Relaxed structures from a DFT study of an As vacancy near the interface of pseudomorphic In0.5Ga0.5As on InP(001)

They can include metastable forms and reference structures, such as a clean host or a free molecule. Learned potentials proposed many of the starting structures, and made any amorphous part.

A periodic cell (As55Ga24In72P40, charge -1), relaxed in HSE06:
191
Lattice="11.8138 0 0 0 11.8138 0 0 0 35.5036" pbc="T T T"
As 4.378 1.559 0.759
As 10.286 1.556 0.762
As 1.534 4.336 0.76
As 7.439 4.338 0.76
As 4.38 7.464 0.761
As 10.286 7.464 0.759
As 1.531 10.246 0.763
As 7.442 10.242 0.762
Ga 2.955 2.943 2.247
Ga 8.86 2.943 2.244
In 0.001 5.897 2.215
In 5.906 5.896 2.219
Ga 8.865 8.847 2.248
Ga 2.955 8.851 2.244
In 5.906 11.804 2.213
In 11.81 11.802 2.224
As 1.6 1.449 3.704
As 7.504 1.449 3.699
As 4.312 4.43 3.707
As 10.219 4.431 3.698
As 1.601 7.355 3.699
As 7.507 7.354 3.703
As 4.312 10.34 3.699
As 10.22 10.33 3.712
In 0 2.939 5.17
In 5.908 2.933 5.176
Ga 2.953 5.892 5.196
Ga 8.864 5.887 5.193
In 0.014 8.84 5.182
In 5.91 8.848 5.169
Ga 2.954 11.795 5.195
Ga 8.849 11.791 5.192
As 10.236 1.44 6.636
As 4.325 7.371 6.649
As 4.324 1.451 6.657
As 1.581 4.417 6.655
As 7.502 4.402 6.654
As 10.232 7.362 6.653
As 1.606 10.313 6.665
As 7.472 10.329 6.665
Ga 2.947 2.926 8.121
Ga 8.865 2.897 8.114
In 5.913 5.893 8.126
Ga 8.866 8.853 8.117
In 11.811 11.779 8.141
In 11.81 5.887 8.158
Ga 2.984 8.844 8.157
In 5.868 11.779 8.185
As 1.597 1.437 9.597
As 7.507 1.431 9.61
As 10.232 4.347 9.585
As 4.32 4.402 9.572
As 1.584 7.396 9.603
As 7.501 7.385 9.578
As 10.226 10.303 9.607
As 4.311 10.298 9.704
Ga 2.967 5.903 11.03
Ga 8.86 5.863 10.996
In 0.007 2.877 11.099
In 5.898 2.916 11.056
In 0.021 8.875 11.133
Ga 8.865 11.764 11.113
In 6.013 8.865 11.171
Ga 2.861 11.767 11.168
As 4.351 1.406 12.533
As 1.633 4.387 12.479
As 7.456 4.463 12.477
As 10.263 7.26 12.457
As 4.298 7.396 12.507
As 10.224 1.415 12.586
As 7.691 10.246 12.702
As 1.374 10.444 12.739
Ga 2.968 2.911 13.95
Ga 8.842 2.994 13.9
Ga 2.893 8.888 13.936
In 0.053 5.843 13.96
In 5.869 5.912 13.991
In 5.969 11.751 14.015
Ga 9.201 8.679 14.206
In 11.383 11.799 14.54
As 1.574 1.509 15.425
As 7.521 1.547 15.399
As 4.278 4.412 15.428
As 10.215 4.406 15.424
As 1.538 7.449 15.409
As 7.491 7.359 15.433
As 4.296 10.307 15.429
In 11.258 8.913 16.27
Ga 9.206 0.205 16.658
In 5.873 2.939 16.919
In 0.068 3.033 16.926
Ga 8.822 5.875 16.88
Ga 2.95 5.986 16.854
In 5.982 8.926 16.896
Ga 2.86 11.772 16.856
As 1.28 10.298 18.075
As 7.642 10.555 18.149
As 10.264 7.359 18.229
As 4.332 1.347 18.315
As 4.394 7.369 18.312
As 10.339 1.517 18.397
As 7.399 4.508 18.357
As 1.585 4.596 18.361
In 2.843 8.93 19.743
In 5.994 0.008 19.823
In 8.863 8.913 19.808
In 0.046 11.784 19.846
In 2.971 2.96 19.881
In 8.848 3.01 19.929
In 5.886 5.952 19.924
In 11.811 6.008 19.873
P 1.47 1.495 21.35
P 7.386 7.457 21.343
P 4.429 10.341 21.257
P 10.348 10.345 21.349
P 7.378 1.504 21.378
P 4.437 4.434 21.382
P 10.359 4.492 21.365
P 1.475 7.462 21.358
In 2.987 0.018 22.78
In 8.871 0.01 22.819
In 0.001 2.979 22.828
In 2.942 5.942 22.811
In 8.861 5.965 22.82
In 5.873 8.897 22.806
In 5.909 2.972 22.863
In 11.81 8.901 22.852
P 4.426 1.485 24.318
P 10.337 1.498 24.309
P 1.479 4.458 24.309
P 7.397 4.468 24.311
P 4.425 7.406 24.306
P 10.337 7.415 24.328
P 1.503 10.376 24.303
P 7.371 10.358 24.3
In 0.012 0.026 25.779
In 5.91 0.016 25.791
In 2.951 2.973 25.785
In 8.864 2.977 25.786
In 5.906 5.932 25.782
In 11.812 5.926 25.789
In 2.954 8.883 25.786
In 8.847 8.888 25.788
P 1.479 1.496 27.275
P 7.387 1.495 27.269
P 4.433 4.449 27.267
P 10.341 4.448 27.275
P 1.479 7.401 27.27
P 7.381 7.401 27.274
P 4.434 10.353 27.275
P 10.342 10.361 27.262
In 8.864 0.016 28.747
In 5.907 2.968 28.746
In 2.954 5.921 28.748
In 11.811 8.876 28.743
In 2.954 0.014 28.751
In 0 2.967 28.752
In 8.859 5.921 28.751
In 5.906 8.874 28.753
P 4.429 1.495 30.231
P 10.335 1.494 30.233
P 1.485 4.435 30.232
P 7.39 4.433 30.231
P 4.427 7.399 30.233
P 10.335 7.402 30.23
P 1.482 10.339 30.23
P 7.393 10.342 30.23
In 0 0.006 31.694
In 5.908 0.006 31.694
In 2.954 2.96 31.73
In 8.86 2.96 31.731
In 0 5.914 31.694
In 5.907 5.913 31.695
In 2.952 8.867 31.73
In 8.861 8.868 31.729
P 1.473 1.458 33.193
P 7.38 1.458 33.195
P 4.438 4.454 33.194
P 10.345 4.453 33.194
P 1.473 7.366 33.194
P 7.381 7.366 33.192
P 4.438 10.36 33.194
P 10.345 10.36 33.194
In 0 2.951 34.657
In 5.906 2.953 34.656
In 2.953 5.905 34.702
In 8.86 5.905 34.701
In 0 8.86 34.657
In 5.908 8.859 34.656
In 2.952 11.812 34.703
In 8.86 11.811 34.703

A periodic cell (As55Ga24In72P40, charge -2, net moment 1 μB), relaxed in HSE06:
191
Lattice="11.8138 0 0 0 11.8138 0 0 0 35.5036" pbc="T T T"
As 4.389 1.547 0.753
As 10.297 1.545 0.756
As 1.544 4.327 0.755
As 7.45 4.326 0.753
As 4.39 7.454 0.755
As 10.297 7.451 0.751
As 1.544 10.234 0.753
As 7.451 10.232 0.756
Ga 2.967 2.931 2.239
Ga 8.872 2.931 2.239
In 0.011 5.886 2.212
In 5.919 5.885 2.212
Ga 2.966 8.84 2.239
Ga 8.876 8.834 2.238
In 0.013 11.79 2.213
In 5.919 11.793 2.21
As 1.618 1.434 3.691
As 7.522 1.433 3.691
As 4.329 4.414 3.692
As 10.234 4.415 3.691
As 1.614 7.343 3.69
As 7.524 7.338 3.691
As 4.327 10.324 3.69
As 10.24 10.312 3.691
In 0.017 2.919 5.162
In 5.925 2.92 5.168
Ga 2.97 5.875 5.181
Ga 8.879 5.87 5.188
In 0.023 8.824 5.178
In 5.926 8.829 5.161
Ga 2.973 11.782 5.188
Ga 8.88 11.77 5.175
As 4.35 1.433 6.644
As 10.258 1.417 6.624
As 1.606 4.395 6.633
As 7.519 4.386 6.644
As 4.345 7.345 6.63
As 10.252 7.335 6.646
As 1.615 10.302 6.646
As 7.515 10.299 6.635
Ga 2.972 2.913 8.111
Ga 8.889 2.879 8.105
In 0.018 5.848 8.148
In 5.93 5.872 8.128
Ga 2.994 8.822 8.124
Ga 8.884 8.819 8.119
In 0.023 11.768 8.145
In 5.934 11.764 8.147
As 1.621 1.442 9.588
As 7.538 1.421 9.601
As 10.261 4.309 9.577
As 4.341 4.377 9.572
As 7.523 7.346 9.582
As 1.609 7.36 9.571
As 4.37 10.269 9.611
As 10.242 10.285 9.592
Ga 8.893 5.815 11.008
Ga 2.975 5.873 11.034
In 0.022 2.855 11.136
In 5.931 2.899 11.068
In 0.017 8.812 11.095
In 5.996 8.832 11.142
Ga 8.889 11.747 11.114
Ga 2.98 11.762 11.062
As 4.366 1.406 12.531
As 1.618 4.41 12.51
As 7.513 4.392 12.51
As 10.248 7.246 12.457
As 4.329 7.338 12.505
As 1.584 10.339 12.532
As 10.283 1.339 12.626
As 7.631 10.25 12.64
Ga 2.99 2.934 13.956
Ga 8.894 2.914 13.976
In 0.073 5.921 14.024
In 5.889 5.851 13.998
Ga 2.913 8.801 13.966
In 5.97 11.748 14.038
Ga 9.096 8.711 14.132
In 0.01 11.66 14.259
As 1.63 1.535 15.449
As 10.213 4.432 15.43
As 7.449 7.357 15.414
As 4.277 10.309 15.43
As 7.581 1.44 15.479
As 4.274 4.417 15.454
As 1.402 7.618 15.508
In 10.854 9.562 16.07
Ga 2.857 6.035 16.813
In 5.916 2.939 16.919
In 0.002 2.986 16.913
Ga 8.855 5.965 16.886
In 5.906 8.875 16.899
Ga 2.872 11.774 16.916
Ga 9.04 11.771 16.946
As 10.329 7.553 18.09
As 1.283 10.305 18.106
As 4.335 1.397 18.34
As 1.518 4.595 18.328
As 7.427 4.551 18.344
As 4.326 7.344 18.334
As 7.426 10.47 18.346
As 10.298 1.475 18.426
In 11.763 6.094 19.788
In 8.863 8.86 19.828
In 2.83 8.97 19.769
In 5.88 0.039 19.94
In 2.93 3.003 19.869
In 8.845 3.032 19.927
In 5.869 5.95 19.912
In 0.071 11.795 19.869
P 10.353 4.545 21.34
P 1.459 1.534 21.377
P 7.365 1.535 21.4
P 4.416 4.447 21.388
P 7.359 7.442 21.369
P 1.448 7.469 21.354
P 4.373 10.344 21.353
P 10.33 10.354 21.354
In 2.937 0.042 22.825
In 8.862 0.023 22.814
In 11.794 3.026 22.816
In 2.918 5.959 22.801
In 8.844 5.963 22.826
In 5.87 8.902 22.831
In 11.788 8.907 22.845
In 5.889 2.99 22.873
P 4.412 1.5 24.341
P 10.327 1.522 24.306
P 1.467 4.476 24.322
P 7.381 4.475 24.332
P 4.406 7.41 24.319
P 10.32 7.421 24.338
P 1.465 10.379 24.329
P 7.369 10.372 24.317
In 5.899 0.025 25.795
In 11.8 0.043 25.783
In 2.935 2.989 25.791
In 8.852 2.982 25.789
In 5.89 5.941 25.789
In 11.799 5.939 25.793
In 2.938 8.892 25.789
In 8.84 8.896 25.793
P 1.468 1.502 27.282
P 7.379 1.499 27.281
P 4.424 4.455 27.28
P 10.332 4.452 27.283
P 1.469 7.407 27.282
P 7.373 7.407 27.282
P 4.425 10.358 27.282
P 10.33 10.369 27.276
In 5.9 2.972 28.748
In 11.804 8.884 28.745
In 2.946 0.019 28.75
In 8.854 0.02 28.754
In 11.806 2.973 28.754
In 2.945 5.927 28.753
In 8.851 5.925 28.751
In 5.898 8.879 28.754
P 4.425 1.494 30.235
P 10.332 1.495 30.238
P 1.482 4.435 30.237
P 7.387 4.433 30.235
P 4.424 7.4 30.238
P 10.332 7.403 30.233
P 1.48 10.341 30.234
P 7.388 10.341 30.236
In -0.001 0.006 31.694
In 5.905 0.006 31.693
In 2.953 2.959 31.729
In 8.858 2.959 31.73
In 5.905 5.912 31.694
In 11.811 5.915 31.692
In 2.951 8.867 31.729
In 8.859 8.866 31.729
P 1.477 1.454 33.192
P 7.383 1.453 33.193
P 4.441 4.449 33.193
P 10.349 4.449 33.192
P 1.476 7.361 33.192
P 7.383 7.361 33.192
P 4.442 10.356 33.192
P 10.348 10.355 33.193
In 0.004 2.947 34.653
In 5.911 2.947 34.652
In 2.957 5.9 34.699
In 8.864 5.899 34.697
In 0.004 8.854 34.653
In 5.912 8.854 34.653
In 2.958 11.807 34.698
In 8.865 11.806 34.7

A periodic cell (As55Ga24In72P40, charge -3), relaxed in HSE06:
191
Lattice="11.8138 0 0 0 11.8138 0 0 0 35.5036" pbc="T T T"
As 10.303 7.449 0.748
As 1.551 10.232 0.749
As 4.396 1.544 0.75
As 10.303 1.545 0.751
As 1.549 4.326 0.751
As 7.457 4.325 0.75
As 4.396 7.452 0.751
As 7.456 10.231 0.752
Ga 2.975 2.93 2.237
Ga 8.881 2.93 2.238
In 0.02 5.886 2.212
In 5.928 5.885 2.21
Ga 2.975 8.838 2.238
Ga 8.883 8.834 2.236
In 0.023 11.791 2.21
In 5.927 11.793 2.211
As 1.628 1.433 3.686
As 7.534 1.432 3.687
As 4.34 4.411 3.684
As 10.244 4.412 3.687
As 1.626 7.341 3.686
As 7.535 7.337 3.686
As 4.338 10.32 3.687
As 10.253 10.31 3.681
In 0.029 2.917 5.164
In 5.937 2.92 5.167
Ga 2.984 5.87 5.178
Ga 8.891 5.87 5.187
In 0.034 8.824 5.175
In 5.94 8.828 5.164
Ga 2.985 11.78 5.186
Ga 8.898 11.769 5.172
As 4.365 1.428 6.636
As 10.273 1.414 6.622
As 1.623 4.391 6.626
As 7.532 4.386 6.638
As 4.362 7.335 6.623
As 10.269 7.331 6.639
As 1.626 10.301 6.639
As 7.542 10.293 6.625
Ga 2.988 2.907 8.112
Ga 8.905 2.882 8.107
In 0.037 5.846 8.147
In 5.947 5.869 8.137
Ga 3.006 8.814 8.116
Ga 8.906 8.815 8.124
In 5.965 11.765 8.134
In 0.04 11.766 8.153
As 1.641 1.44 9.587
As 7.554 1.426 9.593
As 10.283 4.31 9.571
As 4.358 4.368 9.569
As 7.55 7.338 9.583
As 1.628 7.354 9.566
As 4.401 10.259 9.572
As 10.259 10.281 9.595
Ga 8.923 5.809 11.024
Ga 2.991 5.862 11.041
Ga 3.026 11.747 11.036
In 0.032 2.851 11.145
In 5.949 2.898 11.08
In 0.043 8.811 11.104
In 6.002 8.824 11.128
Ga 8.911 11.762 11.118
As 4.38 1.398 12.526
As 1.627 4.409 12.514
As 7.545 4.376 12.52
As 10.275 7.244 12.47
As 4.365 7.314 12.497
As 1.668 10.314 12.488
As 10.322 1.322 12.631
As 7.614 10.265 12.61
Ga 2.997 2.924 13.963
Ga 8.918 2.883 13.998
In 5.916 5.834 14.012
Ga 2.938 8.757 13.976
In 0.109 5.933 14.067
Ga 9.066 8.728 14.085
In 5.978 11.754 14.06
In 0.082 11.566 14.213
As 1.623 1.519 15.423
As 10.22 4.433 15.437
As 7.456 7.367 15.417
As 4.279 10.305 15.433
As 7.592 1.422 15.516
As 4.306 4.386 15.452
As 1.442 7.613 15.556
In 10.565 9.859 15.993
Ga 2.876 6.004 16.774
In 5.93 2.925 16.926
In 11.803 2.952 16.912
Ga 8.876 5.989 16.901
In 5.898 8.873 16.917
Ga 2.858 11.775 16.918
Ga 8.971 11.707 17.048
As 10.364 7.604 18.05
As 1.252 10.299 18.082
As 1.503 4.591 18.313
As 7.425 4.566 18.346
As 4.308 7.331 18.334
As 4.317 1.406 18.35
As 10.258 1.482 18.449
As 7.333 10.471 18.44
In 2.8 8.975 19.745
In 11.73 6.102 19.756
In 8.86 8.847 19.806
In 2.906 3.015 19.863
In 8.835 3.05 19.937
In 5.861 5.957 19.91
In 0.058 11.8 19.852
In 5.807 0.044 19.993
P 1.428 7.462 21.344
P 1.442 1.537 21.381
P 7.342 1.545 21.411
P 4.403 4.45 21.391
P 10.343 4.558 21.354
P 7.352 7.445 21.377
P 4.317 10.333 21.388
P 10.317 10.355 21.35
In 2.901 0.046 22.839
In 8.847 0.025 22.802
In 11.779 3.03 22.812
In 2.902 5.964 22.789
In 8.83 5.968 22.83
In 5.856 8.902 22.826
In 11.774 8.905 22.83
In 5.872 2.998 22.877
P 4.395 1.503 24.349
P 10.312 1.522 24.309
P 1.456 4.48 24.325
P 7.368 4.479 24.343
P 4.391 7.41 24.324
P 10.31 7.426 24.345
P 1.438 10.375 24.344
P 7.356 10.375 24.318
In 5.888 0.028 25.791
In 11.779 0.046 25.785
In 2.922 2.994 25.791
In 8.84 2.983 25.787
In 5.876 5.946 25.79
In 11.789 5.942 25.789
In 2.926 8.894 25.787
In 8.829 8.901 25.79
P 1.456 1.504 27.286
P 7.37 1.499 27.285
P 4.414 4.457 27.287
P 10.324 4.453 27.285
P 1.46 7.408 27.287
P 7.363 7.41 27.286
P 4.416 10.359 27.285
P 10.316 10.37 27.285
In 2.938 0.022 28.747
In 5.892 2.974 28.747
In 8.845 5.928 28.747
In 11.796 8.886 28.744
In 8.844 0.023 28.756
In 11.798 2.976 28.752
In 2.938 5.929 28.753
In 5.891 8.882 28.752
P 4.42 1.495 30.236
P 10.327 1.496 30.241
P 1.476 4.435 30.24
P 7.383 4.434 30.237
P 4.42 7.402 30.24
P 10.326 7.403 30.235
P 1.476 10.342 30.236
P 7.382 10.341 30.241
In 5.902 0.009 31.693
In 11.81 0.008 31.693
In 2.95 2.961 31.728
In 8.855 2.962 31.729
In 5.903 5.914 31.692
In 11.808 5.917 31.691
In 2.948 8.869 31.727
In 8.857 8.867 31.728
P 1.477 1.454 33.192
P 7.383 1.454 33.192
P 4.442 4.448 33.192
P 10.349 4.449 33.191
P 1.476 7.361 33.191
P 7.383 7.36 33.192
P 4.441 10.355 33.191
P 10.349 10.355 33.192
In 0.007 2.949 34.651
In 5.914 2.948 34.652
In 2.959 5.901 34.697
In 8.867 5.9 34.696
In 0.007 8.855 34.651
In 5.914 8.856 34.651
In 2.961 11.808 34.697
In 8.867 11.807 34.698

A periodic cell (As55Ga24In72P40, charge +2, net moment 1 μB), relaxed in HSE06:
191
Lattice="11.8138 0 0 0 11.8138 0 0 0 35.5036" pbc="T T T"
As 4.378 1.556 0.744
As 10.286 1.554 0.748
As 1.534 4.331 0.745
As 7.44 4.331 0.745
As 4.379 7.462 0.746
As 10.285 7.463 0.743
As 1.533 10.238 0.745
As 7.441 10.237 0.745
Ga 2.954 2.938 2.212
Ga 8.86 2.938 2.212
In 5.906 5.891 2.179
In 11.812 5.892 2.175
Ga 2.953 8.845 2.212
Ga 8.86 8.842 2.212
In 0 11.796 2.181
In 5.906 11.799 2.175
As 1.602 1.439 3.669
As 7.505 1.438 3.668
As 4.312 4.427 3.671
As 10.219 4.428 3.666
As 1.599 7.345 3.667
As 7.507 7.344 3.67
As 4.311 10.337 3.666
As 10.22 10.327 3.671
In 0.001 2.932 5.105
In 5.905 2.927 5.111
Ga 2.951 5.882 5.137
Ga 8.861 5.878 5.138
In 0.001 8.828 5.114
In 5.904 8.837 5.104
Ga 2.958 11.791 5.138
Ga 8.86 11.786 5.132
As 10.233 1.447 6.592
As 4.326 1.451 6.611
As 1.587 4.396 6.604
As 7.495 4.394 6.605
As 10.236 7.343 6.61
As 4.323 7.361 6.598
As 1.59 10.305 6.599
As 7.49 10.305 6.599
Ga 8.861 2.904 8.042
Ga 2.953 8.827 8.046
Ga 8.858 8.822 8.035
Ga 2.954 2.926 8.056
In -0.001 5.853 8.077
In 5.9 5.872 8.053
In 0.009 11.791 8.052
In 5.912 11.782 8.069
As 1.591 1.448 9.546
As 10.238 4.33 9.547
As 4.318 4.393 9.539
As 7.503 7.347 9.525
As 1.594 7.351 9.533
As 4.306 10.306 9.542
As 10.221 10.305 9.514
As 7.506 1.445 9.551
Ga 8.844 5.813 10.932
In 5.905 2.919 11
Ga 2.954 5.873 10.981
In 5.897 8.816 10.972
In 0.006 8.85 10.96
Ga 2.954 11.799 10.998
Ga 8.894 11.782 10.974
In 0.002 2.865 11.06
As 10.265 7.274 12.39
As 4.327 1.439 12.486
As 1.583 4.413 12.473
As 7.499 4.396 12.476
As 4.336 7.334 12.463
As 1.582 10.297 12.477
As 7.48 10.352 12.471
As 10.236 1.343 12.576
Ga 8.579 8.513 13.584
Ga 2.954 2.939 13.907
Ga 8.889 2.941 13.92
Ga 2.974 8.826 13.884
In 0.005 5.862 13.973
In 5.897 5.858 13.952
In 5.869 11.773 14.002
In 0.069 11.716 14.073
As 7.469 1.526 15.401
As 4.284 4.411 15.42
As 10.209 4.4 15.42
As 1.599 7.409 15.371
As 7.479 7.403 15.432
As 4.256 10.308 15.422
As 1.601 1.519 15.454
Ga 2.975 0.051 16.886
In 0.017 3.007 16.922
In 5.888 3.012 16.946
Ga 2.95 5.933 16.875
Ga 8.886 5.921 16.855
In 5.87 8.9 16.9
In 0.106 8.955 16.854
Ga 8.587 0.367 17.202
As 10.284 7.419 18.247
As 7.454 4.574 18.35
As 4.37 7.32 18.346
As 4.381 1.424 18.371
As 10.319 1.477 18.425
As 1.539 4.566 18.359
As 7.422 10.43 18.372
As 1.541 10.511 18.362
In 2.951 2.993 19.936
In 11.811 6.002 19.917
In 2.951 8.886 19.92
In 8.888 8.889 19.942
In 0 0.018 20.027
In 5.888 0.044 20.006
In 8.848 3.047 19.979
In 5.905 5.944 19.972
P 1.471 1.542 21.42
P 7.381 1.538 21.416
P 4.439 4.446 21.409
P 10.36 4.506 21.398
P 1.466 7.447 21.402
P 7.38 7.444 21.4
P 4.422 10.346 21.413
P 10.337 10.344 21.436
In 2.948 0.036 22.895
In 8.854 0.04 22.9
In 5.902 2.99 22.925
In 11.81 3.012 22.91
In 2.95 5.941 22.877
In 8.857 5.957 22.893
In 0.006 8.887 22.934
In 5.906 8.893 22.917
P 10.336 1.516 24.35
P 4.426 1.501 24.361
P 1.484 4.474 24.358
P 7.391 4.471 24.355
P 4.425 7.406 24.352
P 10.333 7.411 24.37
P 1.483 10.375 24.365
P 7.385 10.374 24.36
In 5.903 0.026 25.849
In 11.81 0.035 25.842
In 2.95 2.982 25.844
In 8.858 2.984 25.845
In 5.903 5.934 25.842
In 2.955 8.885 25.846
In -0.001 5.933 25.851
In 8.857 8.891 25.85
P 1.476 1.501 27.304
P 7.384 1.5 27.302
P 4.433 4.453 27.302
P 10.339 4.452 27.306
P 1.478 7.406 27.305
P 7.382 7.405 27.303
P 4.432 10.358 27.306
P 10.34 10.366 27.302
In 2.951 0.018 28.785
In 8.858 0.02 28.786
In 5.905 2.971 28.783
In 11.812 2.97 28.786
In 2.952 5.924 28.786
In 8.857 5.925 28.785
In 5.905 8.877 28.786
In 11.812 8.88 28.782
P 4.426 1.496 30.248
P 10.333 1.497 30.25
P 1.483 4.435 30.249
P 7.39 4.435 30.248
P 4.426 7.403 30.25
P 10.334 7.404 30.247
P 1.483 10.343 30.248
P 7.39 10.343 30.248
In 5.905 0.007 31.705
In 11.812 0.007 31.706
In 2.952 2.96 31.743
In 8.858 2.961 31.743
In 5.905 5.914 31.705
In 11.811 5.915 31.704
In 2.951 8.868 31.742
In 8.859 8.868 31.742
P 1.472 1.457 33.195
P 7.379 1.457 33.195
P 4.437 4.454 33.195
P 10.345 4.453 33.195
P 1.472 7.364 33.195
P 7.38 7.364 33.194
P 4.437 10.36 33.195
P 10.344 10.36 33.195
In 11.812 2.949 34.643
In 5.905 2.95 34.642
In 5.905 8.857 34.642
In 11.812 8.857 34.642
In 2.951 5.904 34.691
In 8.858 5.903 34.69
In 2.951 11.81 34.691
In 8.859 11.81 34.691

A periodic cell (As55Ga24In72P40, charge -1), relaxed in HSE06:
191
Lattice="11.8138 0 0 0 11.8138 0 0 0 35.5036" pbc="T T T"
As 10.301 1.55 0.759
As 4.392 1.552 0.755
As 1.547 4.33 0.757
As 7.454 4.331 0.756
As 4.394 7.458 0.757
As 10.3 7.456 0.753
As 1.548 10.238 0.755
As 7.455 10.236 0.759
Ga 2.971 2.936 2.24
Ga 8.876 2.936 2.239
In 0.015 5.89 2.21
In 5.923 5.89 2.212
Ga 2.97 8.845 2.239
Ga 8.88 8.839 2.24
In 0.017 11.794 2.214
In 5.922 11.798 2.209
As 1.622 1.438 3.693
As 7.525 1.438 3.691
As 4.333 4.42 3.694
As 10.237 4.421 3.692
As 1.619 7.346 3.689
As 7.528 7.343 3.694
As 4.331 10.33 3.691
As 10.245 10.317 3.695
In 0.02 2.924 5.157
In 5.929 2.925 5.164
Ga 2.974 5.881 5.178
Ga 8.884 5.877 5.186
In 0.029 8.826 5.174
In 5.931 8.837 5.156
Ga 2.977 11.787 5.186
Ga 8.882 11.778 5.172
As 4.354 1.439 6.645
As 10.259 1.426 6.623
As 1.608 4.4 6.632
As 7.524 4.389 6.645
As 10.258 7.341 6.649
As 4.349 7.354 6.629
As 1.621 10.304 6.647
As 7.518 10.307 6.636
Ga 2.973 2.918 8.102
Ga 8.894 2.887 8.104
In 0.02 5.849 8.143
In 5.935 5.88 8.115
Ga 3.004 8.83 8.121
Ga 8.892 8.832 8.111
In 0.019 11.767 8.131
In 5.938 11.772 8.143
As 1.618 1.439 9.575
As 7.549 1.421 9.606
As 10.264 4.315 9.588
As 4.348 4.383 9.562
As 1.611 7.367 9.566
As 7.53 7.356 9.572
As 4.378 10.279 9.62
As 10.242 10.296 9.597
In 5.938 2.906 11.047
Ga 8.898 5.838 10.996
Ga 2.982 5.881 11.009
Ga 2.968 11.767 11.049
In 0.012 2.828 11.125
In 0.027 8.824 11.082
In 6.025 8.849 11.133
Ga 8.896 11.757 11.128
As 4.363 1.416 12.51
As 1.628 4.391 12.47
As 7.515 4.408 12.495
As 4.346 7.348 12.477
As 10.242 7.279 12.461
As 1.557 10.373 12.538
As 10.301 1.319 12.666
As 7.664 10.244 12.672
Ga 2.988 2.936 13.936
Ga 8.927 2.955 13.937
In 0.056 5.874 13.944
Ga 2.935 8.831 13.893
In 5.898 5.869 13.978
In 5.932 11.716 13.99
Ga 9.137 8.711 14.217
In 11.793 11.604 14.364
As 1.633 1.543 15.428
As 7.452 1.556 15.397
As 4.246 4.46 15.425
As 10.207 4.454 15.428
As 7.449 7.353 15.428
As 1.483 7.52 15.398
As 4.25 10.317 15.42
In 11.257 9.248 16.026
Ga 2.869 6.017 16.848
In 0.024 3.017 16.864
In 5.833 3.018 16.933
Ga 8.843 5.965 16.902
In 5.865 8.862 16.857
Ga 2.867 11.803 16.907
Ga 8.587 0.39 17.181
As 10.338 7.527 18.11
As 1.307 10.314 18.117
As 4.331 1.399 18.348
As 1.512 4.589 18.345
As 4.327 7.35 18.349
As 7.405 10.439 18.341
As 10.327 1.495 18.411
As 7.424 4.548 18.356
In 11.764 6.083 19.816
In 8.907 8.867 19.848
In 2.83 8.962 19.793
In 2.928 2.998 19.887
In 5.874 5.953 19.927
In 0.056 11.757 19.888
In 5.868 0.047 19.96
In 8.842 3.043 19.951
P 1.442 1.524 21.366
P 7.369 1.531 21.403
P 4.417 4.447 21.391
P 10.356 4.538 21.354
P 1.449 7.464 21.366
P 7.369 7.458 21.359
P 4.375 10.341 21.357
P 10.329 10.355 21.382
In 2.933 0.044 22.831
In 8.855 0.029 22.845
In 11.795 3.016 22.835
In 2.923 5.955 22.818
In 8.841 5.968 22.835
In 5.877 8.902 22.845
In 5.888 2.992 22.882
In 11.797 8.899 22.871
P 4.411 1.5 24.337
P 10.328 1.521 24.318
P 1.469 4.472 24.324
P 7.382 4.477 24.33
P 4.411 7.411 24.321
P 10.319 7.418 24.343
P 1.47 10.381 24.334
P 7.368 10.371 24.326
In 5.896 0.027 25.806
In 11.803 0.042 25.799
In 2.938 2.988 25.802
In 8.852 2.987 25.802
In 5.892 5.941 25.8
In 11.801 5.935 25.804
In 2.943 8.892 25.801
In 8.842 8.894 25.808
P 1.471 1.503 27.287
P 7.379 1.501 27.281
P 4.426 4.455 27.282
P 10.334 4.453 27.287
P 1.471 7.407 27.282
P 7.374 7.406 27.287
P 4.426 10.359 27.287
P 10.332 10.369 27.279
In 2.948 0.02 28.761
In 8.855 0.022 28.761
In 5.902 2.974 28.757
In 11.809 2.974 28.763
In 2.948 5.928 28.76
In 8.854 5.927 28.762
In 5.901 8.88 28.763
In 11.808 8.884 28.754
P 4.428 1.496 30.238
P 10.334 1.496 30.24
P 1.484 4.437 30.239
P 7.39 4.434 30.239
P 4.426 7.402 30.24
P 10.335 7.405 30.236
P 1.483 10.342 30.238
P 7.391 10.343 30.238
In 0.001 0.008 31.7
In 5.909 0.009 31.7
In 2.956 2.962 31.735
In 8.861 2.962 31.736
In 0.001 5.917 31.698
In 5.908 5.915 31.7
In 2.954 8.869 31.735
In 8.863 8.869 31.735
P 1.48 1.457 33.194
P 7.387 1.456 33.196
P 4.444 4.452 33.196
P 10.352 4.451 33.194
P 1.479 7.364 33.195
P 7.386 7.364 33.194
P 4.445 10.358 33.195
P 10.351 10.359 33.196
In 0.008 2.95 34.656
In 5.915 2.951 34.655
In 2.961 5.904 34.703
In 8.868 5.903 34.7
In 0.008 8.858 34.655
In 5.916 8.858 34.656
In 2.961 11.811 34.701
In 8.869 11.81 34.704
